Simulation summary

methylated amorphous SiO2 (a model of SiOCH), with 2.8 Si-CH3 and 1.4 OH per nm², carrying the product of O-H* + Mo(NtBu)2(NMe2)2 → O-Mo(NtBu)2(NMe2)* + HNMe2, reaction Mo(NtBu)2(NMe2)* + H2 → MoH(NtBu)(NHtBu)(NMe2)*, 1.45 nm² cell, gas at 10 Pa
functional: transition-state theory on rev-vdW-DF2//r²SCAN+rVV10
remark: not checked against measurements; one patch of a glass that a learned potential made; the product can fall back, so it assumes a further step that takes 1 s; the reference surface relaxed to a lower form; the slab may have a lower form; with estimated vibrations
log10 of net reaction events per site per second at 150 °C, disregarding competing reactions: -15.2
log10 of net reaction events per site per second at 250 °C, disregarding competing reactions: -12.4
log10 of net reaction events per site per second at 350 °C, disregarding competing reactions: -12.2
log10 of net reaction events per site per second at 450 °C, disregarding competing reactions: -12.1